According to HSE06, cubic GaNiCoZr (F4̄3m, no. 216) has a calculated Eg of 0.0 eV.